Calculated properties

- amorphous InGaZnO4 (cooled at 3 K/ps), O atom (bonded to 2 In, 1 Ga and 1 Zn; 3.19 Å from the defect) at interstitial H (charge -1; as a hydroxyl; nearest metals In at 2.3 Å, Ga at 2.5 Å, In at 2.5 Å, Ga at 2.8 Å and Zn at 3.0 Å): LAK on r2SCAN geometries (remark: such values missed their lab check; a learned potential made the glass; metals trap two of the electrons, and in HSE06 such forms are almost never as stable as charge +1) ¹⁷O C_Q -1.95 MHz